When the reaction SiH$_{4}$* + I* → SiH$_{3}$* + HI* on the Mo(110) surface is calculated with r²SCAN+rVV10//rev-vdW-DF2 (remark: not checked against measurements), the reaction energy (each species adsorbed separately) is 2.27 eV.
When the reaction [C2H3N3]* + Ru(tmm)(CO)3 → [C2H3N3]Ru(tmm)(CO)2* + CO (Ru(tmm)(CO)3 = tricarbonyl(trimethylenemethane)ruthenium) at a full inhibitor layer of 1,2,4-triazole (bound by triazole → C2H3N3*; 3.8 per nm²) on bare Ru(0001) (1.57 nm² cell) is calculated with rev-vdW-DF2//r²SCAN+rVV10 (remark: not checked against measurements; the separated products may be too high), the reaction energy (from the separated reactants to the separated products) is 0.93 eV.
When the reaction [CH3O3S]* + MoO2Cl2 → Cl* + [CH3O3S]MoO2Cl at a full inhibitor layer of methanesulfonic acid (bound by MeSO3H + OH* → CH3SO3* + H2O; 3.4 per nm²) on amorphous SiO2 with 4.1 OH per nm² (1.45 nm² cell) is calculated with HSE06-D3(BJ)//r²SCAN+rVV10 (remark: not checked against measurements; one patch of a glass that a learned potential made; the slab has a lower form), the reaction energy (from the separated reactants to the adsorbed products) is -0.11 eV and the reaction energy (from the separated reactants to the separated products) is 0.72 eV.
When BN(C(CH$_{3}$)(NCH$_{3}$))(CH$_{3}$)_ad → Me-amd_ad + B_ad at the rhodium (111) surface (Me-amd: N,N'-dimethylacetamidinate) is calculated with rev-vdW-DF2 (remark: not checked against measurements), the reaction energy (each species adsorbed separately) is 1.00 eV.